First-principles data

HSE run on an O vacancy with added 2 H near the interface of orthorhombic Hf0.5Zr0.5O2(100) on amorphous Al2O3, 0.7 Å into the amorphous Al2O3 from interface 1 (remark: one site in one model; a lower structure may be missing; not checked against measurements) finished: binding energy (positive if bound) relative to 2 separate atoms of interstitial H 5.4 Å into the amorphous Al2O3 (Fermi level at mid-gap of orthorhombic Hf0.5Zr0.5O2) = -0.90 eV